| formula | symmetry | case | method | remark | computed direct gap Eg,dir [eV] |
|---|---|---|---|---|---|
| Bi1 In1 O4 | #65 | (010) slab, 10.6 Å thin film | HSE06 hybrid DFT | - | 1.377 |
| Ge1 Sb1 Te1 | #52 | 2D slab, thickness of 2 layers | HISS | - | 1.892 |
| Cd2 S1 Te1 | #31 | (100) slab, 10.9 Å thin film | HSEsol | - | 2.179 |
| As1 In5 Sb4 | #44 | (010) slab, 11.4 Å thin film | HISS | - | 1.255 |
| Cd1 Ga1 Sb1 Te1 | #160 | (11-20) slab, 6.6 Å thin film | DFT (PBEsol) | - | 0.766 |
| Ba3 Bi2 Na3 P1 | #189 | (10-10) slab, 7.2 Å thin film | HISS | - | 0.564 |
| In2GaAsSb2 | I-4m2 | (100) surface, 11.0 Å film | HSE06 hybrid DFT | - | 1.017 |
| Ba1 Mg1 S2 | #62 | (001) slab, 13.8 Å thin film | HSE06 hybrid DFT | doubtful: the cell's symmetry or starting geometry may have kept it from a lower structure | 3.243 |